First-principles data

* NbMoS2Se2 (P-6m2): r2SCAN+D3(BJ) near-Fermi-level density of states (DOS, window half-width ≈ 0.2 eV) 0.531 states/eV per atom
* rock-salt TiN (Fm-3m), at 12 GPa: DFT (PBEsol) unit-cell parameter a 4.153 Å, density ρ 5.737 g/cm3, ⟨d_NN⟩ 2.077 Å, shortest N–neighbor distance in the first coordination shell 2.077 Å, distance from N to its farthest first-shell neighbor 2.077 Å, relative volume change -3.627 % [expt.: TiN (Fm-3m) at ambient pressure: a = 4.242 Å (X-ray diffraction), density = 5.29 g/cm³]
* PbGe2WO8 (Cmm2): MACE-MPA-0 (machine-learned potential) modulus of rigidity (Hill average) 82.67 GPa, polycrystalline Young's modulus (Hill) 208.3 GPa
* FeCo5Pd2 (P3m1): DFT (PBEsol) net spin moment 1.39 μ_B/atom
* HgSnSe3 (P3m1), +2.4% [11-20] uniaxial strain: PBE+D3(BJ) V/N 25.4 Å^3/atom
* BiSbSeTe2, two-dimensional crystal: DFT (PBE) (remark: doubtful) IP 5.26 eV
* GaAl3O6 (R-3): DFT (PBE) V/N 9.1 Å^3/atom
* Hg2ZnTe3 (C2), +0.5% [001] uniaxial strain: DFT (PBEsol) computed band gap 0.24 eV
* Ge5S2Se3 (C2/m), under 1.5 GPa pressure: r2SCAN meta-GGA computed band gap 0.00 eV
* Na2BaNBr (P4/mmm): DFT (PBEsol) B_0 30 GPa
* Rb3BrI2 (P-3m1): MACE-MPA-0 (machine-learned potential) B_0 10 GPa
* Mn4GaAlB4 (C2/m): DFT-LDA net spin moment 0.12 μ_B/atom
* GaSe, two-dimensional crystal: DFT (PBE) CBM depth below vacuum 4.01 eV
* Cd3Ga2SnO8 (Cm), under biaxial strain of +2.4% in the (001) plane: r2SCAN+rVV10 computed band gap 0.98 eV
* Co3Au3Sn2 (P-6m2), under biaxial strain of +1.5% in the (0001) plane: DFT (PBEsol) unit-cell parameter a 5.882 Å, unit cell dimension c 4.219 Å, density ρ 13.21 g/cm3, ⟨d_NN⟩ 2.685 Å, shortest Sn–neighbor distance in the first coordination shell 2.637 Å, distance from Sn to its farthest first-shell neighbor 2.943 Å
* CaZrO2S (P4/mmm): MACE-MPA-0 (machine-learned potential) elastic stiffness c44 21.60 GPa, Hill-averaged Poisson ratio 0.274, polycrystalline longitudinal sound velocity 6.001 km s⁻¹, polycrystalline transverse sound velocity 3.348 km s⁻¹, θ_D from elastic constants 425.8 K